Computed values

Q: What does diffusion Monte Carlo on cohesion (with LDA's fixed nodes) give for Ca2Zr3O8 (space group C2/m)?
A: The atomisation energy per atom calculated with diffusion QMC is 6.98 eV per atom.